First-principles data

crystal; system; theory; remark; result
amorphous In-Ga oxide (In:Ga = 1:5); O atom (neighbours Ga at 1.86 Å (which has 4 O), Ga at 1.89 Å (4 O), Ga at 1.95 Å (5 O)), defect-free, quenched sample 7, 1 eV broadening, energy scale calibrated to ZnO's measured peak; r²SCAN with half a core hole; "not checked against measurements; a learned potential made the glass"; "O K-edge XAS peak cross-section (1st of 3 peaks) 1.30 Mb; O K-edge XAS peak cross-section (peak 2 of 3) 0.84 Mb; O K-edge XAS peak height (absolute cross section, 3rd of 3 peaks) 0.48 Mb"
amorphous indium gallium oxide with an atomic In:Ga ratio of 3:1; O atom (neighbours Ga at 1.82 Å (which has 4 O), In at 2.23 Å (5 O), In at 2.24 Å (5 O)), quenched sample no. 3, free of defects, convolved with a 1 eV broadening function, energies calibrated on the observed peak of ZnO; r²SCAN with a full core hole; "not checked against measurements; a learned potential made the glass"; "O K-edge XAS peak cross-section (1st of 3 peaks) 1.02 Mb; O K-edge XAS peak cross-section (peak 2 of 3) 0.90 Mb; O K-edge XAS peak height (absolute cross section, 3rd of 3 peaks) 0.38 Mb"
amorphous gallium zinc oxide with an atomic Ga:Zn ratio of 1:1; "O atom (neighbours Ga at 1.82 Å (which has 4 O), Ga at 1.90 Å (3 O), Zn at 1.96 Å (4 O); 3.5 Å from the defect) at an O vacancy (charge 0; the missing O was bonded to 3 Ga; nearest metals Ga at 1.5 Å, Ga at 1.9 Å, Ga at 2.1 Å, Zn at 3.2 Å and Zn at 3.6 Å), 1 eV smearing, energy calibration from the experimental ZnO peak position"; r²SCAN with half a core hole; "not checked against measurements; a learned potential made the glass; includes a lasting rearrangement of the glass"; σ_peak of the O K-edge absorption (single peak) 1.35 Mb
amorphous indium zinc oxide with an atomic In:Zn ratio of 2:1; "O atom (neighbours Zn at 2.17 Å (which has 5 O), In at 2.27 Å (5 O), In at 2.28 Å (5 O), In at 2.30 Å (5 O), In at 2.31 Å (6 O); 2.33 Å from the defect) at an O vacancy (charge 0; the missing O was bonded to 3 In; nearest metals In at 1.7 Å, In at 2.3 Å, In at 2.5 Å, In at 3.0 Å and In at 3.2 Å), 1 eV smearing, energy calibration from the experimental ZnO peak position"; r²SCAN with a full core hole; "not checked against measurements; a learned potential made the glass; the structure isn't a minimum in HSE06"; "O K-edge XAS peak cross-section (1st of 2 peaks) 0.94 Mb; O K-edge XAS peak cross-section (peak 2 of 2) 0.45 Mb"
low-density a-InGaZnO4 model with ρ = 5.53 g·cm⁻³; "O atom (of a hydroxyl; neighbours In at 2.13 Å (which has 6 O), In at 2.13 Å (5 O); H at 0.972 Å; 0.97 Å from the defect) at interstitial H (charge +1; as a hydroxyl; nearest metals In at 2.6 Å, In at 2.7 Å, Zn at 2.8 Å, Zn at 3.0 Å and In at 3.1 Å), 1 eV smearing, energy calibration from the experimental ZnO peak position"; LAK with a full core hole on r²SCAN geometries; "not checked against measurements; a learned potential made the glass"; "O K-edge XAS peak cross-section (1st of 2 peaks) 1.76 Mb; O K-edge XAS peak cross-section (peak 2 of 2) 0.85 Mb"
amorphous Ga-Zn oxide (Ga:Zn = 1:2); O atom (neighbours Ga at 1.91 Å (which has 4 O), Ga at 1.94 Å (5 O), Ga at 2.02 Å (4 O), Zn at 2.35 Å (4 O)), defect-free, quenched sample 7, rearranged to a lower form, 1 eV broadening, energy scale calibrated to ZnO's measured peak; LAK with a full core hole on r²SCAN geometries; "not checked against measurements; a learned potential made the glass"; "O K-edge XAS peak cross-section (1st of 2 peaks) 1.19 Mb; O K-edge XAS peak cross-section (peak 2 of 2) 0.97 Mb"
amorphous gallium zinc oxide with an atomic Ga:Zn ratio of 5:1; O atom (neighbours Ga at 1.89 Å (which has 5 O), Ga at 1.92 Å (5 O), Ga at 2.04 Å (5 O)), quenched sample no. 7, free of defects, convolved with a 1 eV broadening function, energies calibrated on the observed peak of ZnO; LAK with a full core hole on r²SCAN geometries; "not checked against measurements; a learned potential made the glass"; "O K-edge XAS peak cross-section (1st of 3 peaks) 1.31 Mb; O K-edge XAS peak cross-section (peak 2 of 3) 0.43 Mb; O K-edge XAS peak height (absolute cross section, 3rd of 3 peaks) 0.81 Mb"
amorphous indium gallium zinc oxide with an atomic ratio of In:Ga:Zn = 1:2:1; O atom (neighbours Ga at 1.83 Å (which has 4 O), Ga at 1.87 Å (4 O), Zn at 1.93 Å (4 O)), quenched sample no. 7, free of defects, convolved with a 1 eV broadening function, energies calibrated on the observed peak of ZnO; LAK with a full core hole on r²SCAN geometries; "not checked against measurements; a learned potential made the glass"; "O K-edge XAS peak cross-section (1st of 2 peaks) 1.26 Mb; O K-edge XAS peak cross-section (peak 2 of 2) 0.36 Mb"